The (001) surface of Sr16Ge3As2Te7 (P1) was studied in r2SCAN+rVV10 (remark: may be polar), where its surface formation energy equals 0.68 J/m^2.

1T-TiS2 (P-3m1) was studied in r2SCAN+D4, where its net spin moment equals 0.00 μB per atom.

The (10-12) surface of Mg2TiO3 (P-6m2) was studied in DFT (r2SCAN) (remark: may be polar), where its surface formation energy equals 1.60 J/m^2.

GeOsS (Pmn21) was studied in r2SCAN+rVV10, where its shear modulus equals 124 GPa and its Young's modulus (Y) equals 302 GPa.

Within DFT (r2SCAN), orthorhombic TaZrO3F3 (Pnma) is found to have an atomic volume of 16.1 A^3/atom.

Within DFT (r2SCAN), cubic FeMnTi2 (Fm-3m) is found to have a shear modulus of 46 GPa and a Young's modulus (Y) of 110 GPa.

tetragonal Ir4ThNa2Si4 (I4/mmm) was studied in DFT (r2SCAN), where its atomic volume equals 18.2 A^3/atom.

Within r2SCAN+rVV10, triclinic W2Te2SeS (P-1) is found to have a shear modulus of 32 GPa and a Young's modulus (Y) of 79 GPa.